Computed values

| Crystal | Symmetry | Case | Theory | Result |
|---|---|---|---|---|
| Lu₂Ti₀.₂Sn₁.₈O₇ | Fd3̄m | random solid solution | DFT (r2SCAN) | mixing energy 1.9 meV/atom; interaction parameter 0.117 eV per shared site; density 8.40 g/cm³; volume above Vegard's law 0.1 % |
| Co₀.₂₅Ga₀.₇₅Pt₃ | Pm3̄m | random solid solution | DFT (r2SCAN) | mixing energy 14.3 meV/atom; interaction parameter 0.305 eV per shared site; net spin moment 0.21 μB/atom; density 18.25 g/cm³; volume above Vegard's law 0.1 % |
| Bi2S0.312Se2.688 | Pnma | random alloy | r2SCAN+rVV10 | mixing energy 2.8 meV/atom; interaction parameter 0.050 eV per shared site; density 7.56 g/cm³; volume above Vegard's law 0.2 % |
| Cu2Zn0.25Mn0.75SiS4 | Pmn21 | random alloy | DFT (r2SCAN) | mixing energy 0.4 meV/atom; interaction parameter 0.018 eV per shared site; net spin moment 0.00 μB/atom; density 3.87 g/cm³; volume above Vegard's law 0.0 % |
| Ba0.75Ca0.25Zn2Si2 | I4/mmm | random alloy | DFT (r2SCAN) | mixing energy 8.6 meV/atom; interaction parameter 0.229 eV per shared site; density 5.02 g/cm³; volume above Vegard's law 0.2 % |
| BeS₀.₃₆₉Se₀.₆₃₁ | F4̄3m | random solid solution | DFT (r2SCAN) | mixing energy 12.1 meV/atom; interaction parameter 0.104 eV per shared site; density 3.64 g/cm³; volume above Vegard's law 0.0 % |
| CaV₀.₅Rh₁.₅O₄ | Pnma | random solid solution | r2SCAN+U | mixing energy 1.7 meV/atom; interaction parameter 0.032 eV per shared site; density 6.25 g/cm³; volume above Vegard's law 0.1 % |
| CdS₀.₇₅Se₀.₂₅ | P6₃mc | random solid solution | r2SCAN+rVV10 | mixing energy 3.0 meV/atom; interaction parameter 0.032 eV per shared site; density 5.02 g/cm³; volume above Vegard's law -0.1 % |
| ZrC₀.₇₃₃N₀.₂₆₇ | Fm3̄m | random solid solution | DFT (r2SCAN) | mixing energy -49.9 meV/atom; interaction parameter -0.510 eV per shared site; density 6.72 g/cm³; volume above Vegard's law 0.1 % |
| Ta₁.₂₅Nb₀.₇₅O₅ | C2/c | random solid solution | DFT (r2SCAN) | mixing energy 1.2 meV/atom; interaction parameter 0.017 eV per shared site; density 7.43 g/cm³; volume above Vegard's law 0.0 % |
| Ti₀.₇₅Hf₀.₂₅B₂ | P6/mmm | random solid solution | DFT (r2SCAN) | mixing energy 20.3 meV/atom; interaction parameter 0.325 eV per shared site; density 6.36 g/cm³; volume above Vegard's law 0.6 % |
| Pb₀.₇₅₆Sn₀.₂₄₄Se | Fm3̄m | random solid solution | r2SCAN+rVV10 | mixing energy 3.2 meV/atom; interaction parameter 0.035 eV per shared site; density 7.72 g/cm³; volume above Vegard's law 0.3 % |
| Cu2Cd0.5Mn0.5SiSe4 | Pmn21 | random alloy | DFT (r2SCAN) | mixing energy 0.8 meV/atom; interaction parameter 0.027 eV per shared site; net spin moment 0.00 μB/atom; density 5.22 g/cm³; volume above Vegard's law 0.0 % |
| LaV₀.₂₅Ti₀.₇₅O₃ | Pnma | random solid solution | r2SCAN+U | mixing energy -8.5 meV/atom; interaction parameter -0.226 eV per shared site; density 6.24 g/cm³; volume above Vegard's law 0.3 % |
| CuAl₀.₂₅In₀.₇₅Se₂ | I4̄2d | random solid solution | DFT (r2SCAN) | mixing energy 4.7 meV/atom; interaction parameter 0.101 eV per shared site; density 5.48 g/cm³; volume above Vegard's law 0.0 % |
| CaV0.125Zr0.875O3 | Pnma | random alloy | r2SCAN+U | mixing energy 11.7 meV/atom; interaction parameter 0.534 eV per shared site; density 4.58 g/cm³; volume above Vegard's law 0.2 % |
| Nb₀.₂₃₃Zr₀.₇₆₇C | Fm3̄m | random solid solution | DFT (r2SCAN) | mixing energy -11.8 meV/atom; interaction parameter -0.132 eV per shared site; density 6.83 g/cm³; volume above Vegard's law -0.3 % |
| ZnSn₀.₂₅Ge₀.₇₅P₂ | I4̄2d | random solid solution | DFT (r2SCAN) | mixing energy 7.2 meV/atom; interaction parameter 0.153 eV per shared site; density 4.27 g/cm³; volume above Vegard's law 0.1 % |
| HfS₀.₂₂₂Se₁.₇₇₈ | P3̄m1 | random solid solution | r2SCAN+rVV10 | mixing energy 1.0 meV/atom; interaction parameter 0.016 eV per shared site; density 7.23 g/cm³; volume above Vegard's law 0.2 % |
| Gd₀.₅Sc₀.₅AlO₃ | Pnma | random solid solution | DFT (r2SCAN) | mixing energy 32.6 meV/atom; interaction parameter 0.651 eV per shared site; net spin moment 0.00 μB/atom; density 5.91 g/cm³; volume above Vegard's law 0.8 % |
| Si₀.₅Ge₀.₅ | Fd3̄m | random solid solution | DFT (r2SCAN) | mixing energy 9.4 meV/atom; interaction parameter 0.038 eV per shared site; density 3.91 g/cm³; volume above Vegard's law -0.5 % |
| Sr₀.₇₄₃Ba₀.₂₅₇O₂ | I4/mmm | random solid solution | DFT (r2SCAN) | mixing energy 7.2 meV/atom; interaction parameter 0.114 eV per shared site; density 4.89 g/cm³; volume above Vegard's law 2.7 % |
| Ta0.5Nb1.5GaC | P63/mmc | random alloy | DFT (r2SCAN) | mixing energy -2.3 meV/atom; interaction parameter -0.024 eV per shared site; density 8.99 g/cm³; volume above Vegard's law 0.0 % |
| CdSnAs₁.₈P₀.₂ | I4̄2d | random solid solution | r2SCAN+rVV10 | mixing energy 1.2 meV/atom; interaction parameter 0.026 eV per shared site; density 5.58 g/cm³; volume above Vegard's law -0.1 % |